Calculated properties

According to PET-MAD-S 1.6 (machine-learned potential), TaSiC₂ (P3m1, No. 156) has a bulk modulus of 207 GPa.